Simulation summary

Compound  Symmetry  Case  Method  Remark  Result
CaAl4  I4/mmm, no. 139  Al excess of 0.2 at.%  r2SCAN + transition-state theory with r2SCAN vibrations  this method missed its lab check on diffusion in compounds; a lower path may exist  Arrhenius activation energy at 300 °C of the net-transport (not tracer) diffusivity of Ca (along c) 5.65 eV; log10 of the net-transport (not tracer) diffusivity of Ca in cm²/s at 100 °C (along c) -70.7; log10 of the net-transport (not tracer) diffusivity of Ca in cm²/s at 300 °C (along c) -44.5; log10 of the net-transport (not tracer) diffusivity of Ca in cm²/s at 400 °C (along c) -37.0; prefactor of the net-transport (not tracer) diffusivity of Ca (along c) 200000 cm²/s; activation volume of the net-transport (not tracer) diffusivity of Ca (along c) 1.58 atomic volumes
CaSi2  R-3m, no. 166  Ca excess of 0.2 at.%  r2SCAN + transition-state theory with r2SCAN vibrations  this method missed its lab check on diffusion in compounds; a lower path may exist  Arrhenius activation energy at 300 °C of the net-transport (not tracer) diffusivity of Ca (in the basal plane) 2.64 eV; log10 of the net-transport (not tracer) diffusivity of Ca in cm²/s at 100 °C (in the basal plane) -39.6; log10 of the net-transport (not tracer) diffusivity of Ca in cm²/s at 300 °C (in the basal plane) -27.1; log10 of the net-transport (not tracer) diffusivity of Ca in cm²/s at 400 °C (in the basal plane) -23.5; prefactor of the net-transport (not tracer) diffusivity of Ca (in the basal plane) 0.0001 cm²/s; activation volume of the net-transport (not tracer) diffusivity of Ca (in the basal plane) -0.03 atomic volumes